Computed values

ordered Cd₀.₇₅Zn₀.₂₅Se (space group Pm, No. 6); Stillinger-Weber (force field); relative energy E_rel (reference: P21 ordering) 2.937 meV atom⁻¹
ordered Si₀.₅Ge₀.₅O₂ (space group P1, No. 1), P1 chemical order, 62% hetero-pairs; SevenNet-l3i5+D3(BJ) (machine-learned potential); relative energy E_rel (reference: P21 ordering) -12.41 meV atom⁻¹